- a-InGaZnO (In:Ga:Zn = 1:4:1), O atom (bonded to 2 In and 1 Ga; 2.42 Å from the defect) at interstitial H (charge +1; as a hydroxyl; nearest metals In at 2.5 Å, In at 2.7 Å, Ga at 3.0 Å, In at 3.2 Å and In at 3.3 Å): DFT (r2SCAN) (remark: such values missed their lab check; a learned potential made the glass) ¹⁷O QCC (C_Q) 5.16 MHz, quadrupolar asymmetry parameter η$_Q$ 0.39
- surface reaction CH$_3$C(CH)O* + O* ⟶ CH$_3$C(C)O* + OH* on the Mo(110) slab: harmonic transition-state theory on rev-vdW-DF2 (remark: this method missed its lab check on barriers) base-10 logarithm of the per-site forward rate constant in s⁻¹ at 200 °C and unit coverages 0.6, base-10 logarithm of the per-site forward rate constant in s⁻¹ at 300 °C and unit coverages 2.8, base-10 logarithm of the per-site forward rate constant in s⁻¹ at 400 °C and unit coverages 4.3, log10 of the reverse reaction rate per site in s⁻¹ at unit coverages and 300 °C 9.8
- Si-Si bond cleavage by aqueous OH⁻ in the Si(OSiH$_3$)$_3$-SiH$_3$ cluster model of silicon beneath its native oxide, associative pathway, 3 additional explicit waters, etchant concentration 1 mol/L: LC-ωPBE-D3(BJ)/SMD//B3LYP-D4 (remark: this method missed its lab check; in ωB97M-V/SMD it lies below a neighboring minimum, so is no barrier from that side) free energy of the H-transfer transition state TS3 relative to the isolated reactants at 25 °C 2.0 kJ/mol
- free-standing monolayer h-BN with a Stone-Wales defect and one adsorbed Ni atom: rev-vdW-DF2 on r2SCAN+rVV10 geometries (remark: the same calculation in r2SCAN+rVV10 missed its lab check; the atom heals the defect) energy at the penetration transition state, referenced to the free atom -0.70 eV, relative energy of the pass-through transition state (zero: adatom on pristine sheet) 0.41 eV